crystal  space group  system  functional  remark  result
a-In-Ga-O (cation ratio In:Ga = 1:1)  -  In atom (bonded to 5 O; 3.51 Å from the defect) at an O vacancy holding one H (charge -1; as H on metal; the missing O was bonded to 2 In and 2 Ga; nearest metals Ga at 1.9 Å, In at 2.1 Å, In at 2.2 Å, Ga at 2.3 Å and Ga at 3.6 Å)  r2SCAN  such values missed their lab check, which had only other elements; a learned potential made the glass; metals trap two of the electrons, and in HSE06 such forms are almost never as stable as charge +1  quadrupole coupling C_Q of ¹¹⁵In 306 MHz; field-gradient asymmetry η 0.77
amorphous In-Ga oxide (In:Ga = 1:5)  -  O atom (bonded to 1 In and 2 Ga at 1.83 to 2.10 Å), defect-free, quenched sample 4  HSE06 on r²SCAN geometries  such values missed their lab check; a learned potential made the glass  quadrupole coupling C_Q of ¹⁷O 5.92 MHz
a-In-Zn-O (cation ratio In:Zn = 5:1)  -  O atom (bonded to 2 In and 1 Zn; 2.87 Å from the defect) at interstitial H (charge -1; as H on metal; nearest metals Zn at 1.7 Å, In at 2.0 Å, Zn at 2.5 Å, Zn at 3.2 Å and In at 3.3 Å)  HSE06 on r²SCAN geometries  such values missed their lab check; a learned potential made the glass; usually not the lowest form at this charge  quadrupole coupling C_Q of ¹⁷O 4.36 MHz
wurtzite AlN  -  Ge–Mg complex (GeAl–MgAl), charge +1, spin 1/2, about Cs symmetry, nucleus: Al with 4 N at 1.87 to 1.91 Å, 1.91 Å from the atom with the most spin, mean of 2 alike  HSE06  the isotropic part lacks core polarization  principal ²⁷Al hyperfine value (smallest in size) -24.1 MHz; principal ²⁷Al hyperfine value (middle in size) -26.6 MHz; principal ²⁷Al hyperfine value (largest in size) -27.6 MHz
zinc-blende InP  F-43m  As on In's site, net spin 0 μB at charge +2 and 1 μB at charge +1  DD-r²SCAN + one-dimensional multiphonon theory with HSE06 coupling  from an extrapolated curve; other routes probably dominate; such values missed their lab check badly, and real capture can be far faster  direct multiphonon capture cross-section at 300 K (electron capture at charge +2) 3.1e-17 cm²
gas-phase dissociative electron attachment e⁻ + PtCl2(PMe3) → PtCl2⁻ + PMe3  -  -  PBE0-D3(BJ)//ωB97X-D3(BJ)  not checked against measurements  thermochemical threshold energy at 0 K -0.33 eV
gaseous AsCl2(NHtBu)  -  name: (tert-butylamino)dichloroarsine  G0W0@ωB97X-D3(BJ)//ωB97X-D3(BJ)  -  binding energy of occupied level 7 (counted from the highest, with levels of like energy grouped) 12.6 eV; binding energy of occupied level 8 (counted from the highest, with levels of like energy grouped) 12.9 eV; binding energy of occupied level 9 (counted from the highest, with levels of like energy grouped) 13.5 eV; binding energy of occupied level 10 (counted from the highest, with levels of like energy grouped) 13.9 eV; binding energy of occupied level 11 (counted from the highest, with levels of like energy grouped) 13.9 eV; binding energy of occupied level 12 (counted from the highest, with levels of like energy grouped) 14.3 eV
C6H6 adsorbed on Ir(100)  -  -  rev-vdW-DF2  this method missed its lab check on binding energies  harmonic free energy of adsorption at 10 Pa (200 °C) -1.82 eV; harmonic free energy of adsorption at 10 Pa (300 °C) -1.56 eV; harmonic free energy of adsorption at 10 Pa (400 °C) -1.30 eV
aqueous-phase scission of the silicon–oxygen bond in SiF₃-OSi(OH)₃ (a molecular model for SiO₂) by HF  -  4 further explicit waters, etchant at 1 mol/L, associative path  LC-ωPBE-D3(BJ)/SMD//B3LYP-D4  this method missed its lab check; the change with temperature is unreliable  log10 of the Eyring rate per bond in s⁻¹ (80 °C, 1 mol/L of etchant) 7.1
amorphous 10:1:1 indium-gallium-zinc oxide  -  O atom (bonded to 3 In; 3.05 Å from the defect) at an O vacancy (charge 0; the missing O was bonded to 3 In and 1 Ga; nearest metals Ga at 1.7 Å, In at 1.9 Å, In at 2.4 Å, In at 2.9 Å and In at 3.5 Å)  r2SCAN  such values missed their lab check; a learned potential made the glass  quadrupole coupling C_Q of ¹⁷O 4.10 MHz; field-gradient asymmetry η 0.70
surface reaction SiClF₃_ads → SiF₃_ads + Cl_ads on Ti₅Si₃(0001), Si/Ti termination  -  -  rev-vdW-DF2  the program warned about an electronic state  Si-Cl distance in the transition state (breaking bond) 4.12 Å; magnitude of the transition state's imaginary frequency (rigid slab) 71 cm-1; net Bader charge on the adsorbate in the transition state -1.53 e; zero-point correction to the forward barrier -0.01 eV
diamond-cubic Ge  -  Bi–S complex (BiGe–SGe), at the measured lattice, charge +1, C3v symmetry, atom: the defect's S, with 3 Ge as neighbours  RPBE  -  single-atom (Einstein) wavenumber (stiffest axis, with all other atoms held, 64-site cell, one k-point) 257 cm-1